Task: estimate the r2SCAN+rVV10 result for W3MoTe4Se4 in P3m1, #156.
Answer: electron density-of-states effective mass 1.5 m0, effective density of states for electrons at T = 300 K 4.4e+19 cm^-3, E_CB2 − E_CB1 0.00 eV, hole effective mass mp* 0.90 m0, valence-band density-of-states effective mass 1.4 m0 and effective DOS Nv (T = 300 K) 4.3e+19 cm^-3

Q: What does r2SCAN+rVV10 give for C18H20N4O4 in P1, #1?
A: The electron density-of-states effective mass is 8.8 m0, the effective density of states for electrons at T = 300 K is 6.5e+20 cm^-3, the E_CB2 − E_CB1 is 0.88 eV, the hole effective mass mp* is 15 m0, the valence-band density-of-states effective mass is 10 m0 and the effective DOS Nv (T = 300 K) is 8e+20 cm^-3.

Task: estimate the r2SCAN+rVV10 result for K2SeCl8 in C2/m, #12.
Answer: electron density-of-states effective mass 3.1 m0, effective density of states for electrons at T = 300 K 1.4e+20 cm^-3, E_CB2 − E_CB1 0.98 eV, hole effective mass mp* 3.1 m0, valence-band density-of-states effective mass 5.7 m0 and effective DOS Nv (T = 300 K) 3.4e+20 cm^-3

Task: estimate the r2SCAN meta-GGA result for Hf2Ni2AlSb in I-42d, #122.
Answer: electron density-of-states effective mass 0.94 m0, effective density of states for electrons at T = 300 K 2.3e+19 cm^-3, E_CB2 − E_CB1 0.00 eV, hole effective mass mp* 1.3 m0, valence-band density-of-states effective mass 6.2 m0 and effective DOS Nv (T = 300 K) 3.9e+20 cm^-3

Q: What does r2SCAN meta-GGA give for EuAl2Si2O8 in P-3, #147?
A: The electron density-of-states effective mass is 0.29 m0, the effective density of states for electrons at T = 300 K is 4e+18 cm^-3, the CB1–CB2 separation within the CBM spin channel is 2.09 eV, the separation between the spin-up and spin-down conduction band minima is 0.15 eV and the splitting between the top valence band and the next same-spin band is 0.00 eV.

Task: estimate the r2SCAN meta-GGA result for AgBS2 in I-42d, #122.
Answer: electron density-of-states effective mass 0.38 m0, effective density of states for electrons at T = 300 K 5.9e+18 cm^-3, E_CB2 − E_CB1 0.79 eV, hole effective mass mp* 1.0 m0, valence-band density-of-states effective mass 3.2 m0 and effective DOS Nv (T = 300 K) 1.5e+20 cm^-3

Q: What does r2SCAN+U give for LiSrVF6 in P312, #149?
A: The electron density-of-states effective mass is 20 m0, the effective density of states for electrons at T = 300 K is 2.3e+21 cm^-3, the CB1–CB2 separation within the CBM spin channel is 2.17 eV, the separation between the spin-up and spin-down conduction band minima is 1.24 eV, the valence-band density-of-states effective mass is 24 m0 and the effective DOS Nv (T = 300 K) is 3e+21 cm^-3.

Task: estimate the r2SCAN+U result for Mn2ZrGe4O12 in P4/nbm, #125.
Answer: electron density-of-states effective mass 0.40 m0, effective density of states for electrons at T = 300 K 6.4e+18 cm^-3, CB1–CB2 separation within the CBM spin channel 0.45 eV, hole effective mass mp* 13 m0, valence-band density-of-states effective mass 9.6 m0 and effective DOS Nv (T = 300 K) 7.5e+20 cm^-3

Task: estimate the r2SCAN+rVV10 result for KPbPuCl6 in P4_2nm, #102.
Answer: electron density-of-states effective mass 13 m0, effective density of states for electrons at T = 300 K 1.2e+21 cm^-3, CB1–CB2 separation within the CBM spin channel 0.00 eV, separation between the spin-up and spin-down conduction band minima 1.57 eV, valence-band density-of-states effective mass 24 m0 and effective DOS Nv (T = 300 K) 3e+21 cm^-3

Q: What does r2SCAN meta-GGA give for Rb2KYbF6 in P21/c?
A: The electron density-of-states effective mass is 30 m0, the effective density of states for electrons at T = 300 K is 4.2e+21 cm^-3, the CB1–CB2 separation within the CBM spin channel is 0.00 eV, the separation between the spin-up and spin-down conduction band minima is 3.85 eV, the valence-band density-of-states effective mass is 39 m0 and the effective DOS Nv (T = 300 K) is 6.2e+21 cm^-3.

Task: estimate the r2SCAN meta-GGA result for alpha-Bi(SeO3)Cl.
Answer: electron density-of-states effective mass 3.0 m0, effective density of states for electrons at T = 300 K 1.3e+20 cm^-3, E_CB2 − E_CB1 0.00 eV, hole effective mass mp* 9.0 m0, valence-band density-of-states effective mass 8.6 m0 and effective DOS Nv (T = 300 K) 6.3e+20 cm^-3

Q: What does r2SCAN meta-GGA give for Na2ZnSiO4 in Pna2_1, #33?
A: The electron density-of-states effective mass is 0.44 m0, the effective density of states for electrons at T = 300 K is 7.3e+18 cm^-3, the E_CB2 − E_CB1 is 1.62 eV, the hole effective mass mp* is 6.2 m0, the valence-band density-of-states effective mass is 9.7 m0 and the effective DOS Nv (T = 300 K) is 7.6e+20 cm^-3.

Q: What does r2SCAN meta-GGA give for RhAsO4 in I4_1md, #109?
A: The electron density-of-states effective mass is 0.75 m0, the effective density of states for electrons at T = 300 K is 1.6e+19 cm^-3, the E_CB2 − E_CB1 is 0.85 eV, the hole effective mass mp* is 2.7 m0, the valence-band density-of-states effective mass is 3.9 m0 and the effective DOS Nv (T = 300 K) is 1.9e+20 cm^-3.

Task: estimate the r2SCAN+U result for YbMn(PO4)2 in P-1, #2.
Answer: electron density-of-states effective mass 25 m0, effective density of states for electrons at T = 300 K 3.2e+21 cm^-3, CB1–CB2 separation within the CBM spin channel 1.33 eV, hole effective mass mp* 5.2 m0, valence-band density-of-states effective mass 5.4 m0 and effective DOS Nv (T = 300 K) 3.1e+20 cm^-3

Q: What does r2SCAN meta-GGA give for NaTl3Be2F8 in P-3m1, #164?
A: The electron density-of-states effective mass is 1.2 m0, the effective density of states for electrons at T = 300 K is 3.4e+19 cm^-3, the E_CB2 − E_CB1 is 0.95 eV, the hole effective mass mp* is 2.2 m0, the valence-band density-of-states effective mass is 5.6 m0 and the effective DOS Nv (T = 300 K) is 3.3e+20 cm^-3.

Q: What does r2SCAN+rVV10 give for KNaSnS3 in Cmcm, #63?
A: The electron density-of-states effective mass is 0.45 m0, the effective density of states for electrons at T = 300 K is 7.6e+18 cm^-3, the E_CB2 − E_CB1 is 0.41 eV, the hole effective mass mp* is 1.5 m0, the valence-band density-of-states effective mass is 3.2 m0 and the effective DOS Nv (T = 300 K) is 1.5e+20 cm^-3.

Q: What does r2SCAN+U give for La4FeGa3O12 in P-1, #2?
A: The electron density-of-states effective mass is 16 m0, the effective density of states for electrons at T = 300 K is 1.6e+21 cm^-3, the CB1–CB2 separation within the CBM spin channel is 0.01 eV, the hole effective mass mp* is 2.8 m0, the valence-band density-of-states effective mass is 4.8 m0 and the effective DOS Nv (T = 300 K) is 2.7e+20 cm^-3.

Task: estimate the r2SCAN+U result for Ba2MnO4 in Pnma, #62.
Answer: electron density-of-states effective mass 5.8 m0, effective density of states for electrons at T = 300 K 3.5e+20 cm^-3, CB1–CB2 separation within the CBM spin channel 0.00 eV, hole effective mass mp* 21 m0, valence-band density-of-states effective mass 15 m0 and effective DOS Nv (T = 300 K) 1.5e+21 cm^-3

Q: What does r2SCAN meta-GGA give for RuAsSe in P2_1/c, #14?
A: The electron density-of-states effective mass is 2.0 m0, the effective density of states for electrons at T = 300 K is 7e+19 cm^-3, the E_CB2 − E_CB1 is 0.27 eV, the hole effective mass mp* is 1.1 m0, the valence-band density-of-states effective mass is 1.9 m0 and the effective DOS Nv (T = 300 K) is 6.3e+19 cm^-3.

Q: What does r2SCAN+rVV10 give for NbI5 in P-1, #2?
A: The electron density-of-states effective mass is 4.0 m0, the effective density of states for electrons at T = 300 K is 2e+20 cm^-3, the E_CB2 − E_CB1 is 0.01 eV, the hole effective mass mp* is 1.3 m0, the valence-band density-of-states effective mass is 2.0 m0 and the effective DOS Nv (T = 300 K) is 6.9e+19 cm^-3.

Q: What does r2SCAN+rVV10 give for Ba2PmPaAs4 in P2/m, #10?
A: The electron density-of-states effective mass is 0.48 m0, the effective density of states for electrons at T = 300 K is 8.5e+18 cm^-3, the E_CB2 − E_CB1 is 0.05 eV, the hole effective mass mp* is 0.36 m0, the valence-band density-of-states effective mass is 0.40 m0 and the effective DOS Nv (T = 300 K) is 6.3e+18 cm^-3.

Q: What does r2SCAN+U give for VO2 in P-1, #2?
A: The electron density-of-states effective mass is 1.8 m0, the effective density of states for electrons at T = 300 K is 6.3e+19 cm^-3, the CB1–CB2 separation within the CBM spin channel is 0.06 eV, the separation between the spin-up and spin-down conduction band minima is 0.86 eV, the hole effective mass mp* is 6.6 m0 and the valence-band density-of-states effective mass is 7.4 m0.

Task: estimate the r2SCAN meta-GGA result for TlFeS2 in C2/m.
Answer: electron density-of-states effective mass 4.2 m0, effective density of states for electrons at T = 300 K 2.2e+20 cm^-3, CB1–CB2 separation within the CBM spin channel 0.00 eV, hole effective mass mp* 1.9 m0, valence-band density-of-states effective mass 3.4 m0 and effective DOS Nv (T = 300 K) 1.6e+20 cm^-3

Q: What does r2SCAN meta-GGA give for KTaWO6 in Ima2, #46?
A: The electron density-of-states effective mass is 1.5 m0, the effective density of states for electrons at T = 300 K is 4.5e+19 cm^-3, the E_CB2 − E_CB1 is 0.09 eV, the hole effective mass mp* is 2.7 m0, the valence-band density-of-states effective mass is 5.2 m0 and the effective DOS Nv (T = 300 K) is 3e+20 cm^-3.